We ran r2SCAN on BaMgAgGe2 in I-4m2, #119 and found that its bulk modulus B is 56 GPa.

When MnPSe3 in R-3, #148 is calculated with r2SCAN, the average spin moment m_s per Mn site including the moments it induces is 4.93 μB.

We ran r2SCAN with spin–orbit coupling on Na2BeSi2O6 in Fdd2 and found that its band gap E_g including spin-orbit coupling (r2SCAN) is 5.59 eV.

We ran r2SCAN on Nb2MoSb in Ama2, #40 and found that its cell volume per atom is 17.7 Å^3/atom.

When BaIrGeBi in P4/nmm, #129 is calculated with r2SCAN+rVV10, the reflectance at a wavelength of 450 nm is 42 %, the reflectance at a wavelength of 550 nm is 49 %, the reflectance at a wavelength of 633 nm is 57 % and the reflectance at a wavelength of 650 nm is 58 %.

When Cs3Mo2Br9 in P63/mmc, #194 is calculated with r2SCAN+U+rVV10, the m_h* (ab plane) is 3.9 m_0.

We ran r2SCAN on CuZrTiS4 in Imma, #74 and found that its magnetic polarization J is 0.063 T and its spin polarisation at the Fermi level is 57 %.

When Ag5PdF8 in I-4, #82 is calculated with r2SCAN, the m_h* (ab plane) is 7.3 m_0 and the effective mass of holes in the c direction is 6.4 m_0.

When SbP2 in C2/m, #12 is calculated with r2SCAN+rVV10, the reflectance at a wavelength of 450 nm is 36 %, the reflectance at a wavelength of 550 nm is 35 %, the reflectance at a wavelength of 633 nm is 37 % and the reflectance at a wavelength of 650 nm is 38 %.

We ran r2SCAN on Mg2Cu3Al in P63/mmc and found that its (ρλ)_max (worst transport axis) is 17.1 ×10⁻¹⁶ Ω m².

When Ti3Mn2Ga3 in P-62m, #189 is calculated with r2SCAN with spin–orbit coupling, the magnetization due to electron spin is 0.33 T.

When BaZn2(BO3)2 in P212121, #19 is calculated with r2SCAN, the valence-band separation E_v1 − E_v2 is 0.00 eV.

We ran HSE06 on ScPSe2S2 in P-1 and found that its computed minimum vertical gap between the valence and conduction bands is 2.25 eV and its computed SOC-corrected band gap is 2.23 eV.

When Cr5O9 in P-1, #2 is calculated with r2SCAN+U, the E_form is -2.17 eV atom⁻¹.

We ran r2SCAN on KOH·H2O in P21/c, #14 and found that its Bader partial charge averaged over K sites is 0.87 e, its Bader partial charge averaged over O sites is -1.34 e and its Bader partial charge averaged over H sites is 0.60 e.

We ran HSE06 on RbK2GaI4 in P2/m, #10 and found that its computed VBM–CBM gap is 3.92 eV.